DFT results

Q: What does HSE06-D3(BJ)//r2SCAN+rVV10 give for the reaction H* + H* → H2(g) (recombinative desorption) at neighbouring atoms of two dimers in one row (Si-H and Si-H) on H-covered pseudomorphic Si₀.₅Ge₀.₅(001)-2×1 with the in-plane lattice of Si, film strain −2.0% (2.36 nm² surface cell) (remark: r2SCAN+rVV10 missed its lab check on barriers; one random arrangement of the alloy)?
A: The activation energy is 2.35 eV, the activation energy of the reverse reaction starting from the adsorbed products is 0.02 eV and the overall reaction barrier, maximum energy rise from any state to a subsequent state, including product desorption is 2.39 eV.

Task: estimate the rev-vdW-DF2//r2SCAN+rVV10 result for the reaction [C6H5S]* + Ru(tmm)(CO)3 → [C6H5S]Ru(tmm)(CO)2* + CO (Ru(tmm)(CO)3 = tricarbonyl(trimethylenemethane)ruthenium) at a full inhibitor layer of benzenethiol (bound by PhSH → C6H5S* + ½ H2; 2.8 per nm²) on bare TiN(100) (1.78 nm² cell) (remark: not checked against measurements; a higher saddle may lie on the way; a spectator ligand has slipped on or left its metal; an unconfirmed saddle; its electronic state is in doubt).
Answer: activation barrier from the adsorbed state 1.54 eV